Computed values

- ZnEt2 adsorbed on bare monoclinic WO3(001), coverage 0.92 per nm², intact: r²SCAN+rVV10 (remark: not checked against measurements; the gap nearly closes, so it's sensitive to the cell and method; at best metastable, as a reacted form is lower in r2SCAN+rVV10) binding energy to the surface (negative if bound) -1.07 eV
- amorphous mixed oxide of indium, gallium and zinc in the atomic proportions 1:2:1, O atom (bonded to 2 Ga and 1 Zn; to 1 In, 2 Ga and 1 Zn without the defect; 2.68 Å from the defect) at an O vacancy (charge +2; the missing O was bonded to 1 In and 2 Ga; nearest metals Ga at 2.1 Å, Ga at 2.3 Å, In at 3.2 Å, In at 3.4 Å and Ga at 3.5 Å): DFT (r2SCAN) (remark: not checked against measurements; a learned potential made the glass; the structure isn't a minimum in HSE06; includes a lasting rearrangement of the glass; without the cell's charged background, about 0.2 eV higher per unit of positive charge; with the core hole its sign may differ) initial-state ΔBE(O 1s) vs. the O mean in the defect-free film 0.41 eV, initial-state ΔBE(O 1s) vs. the same atom without the defect 0.27 eV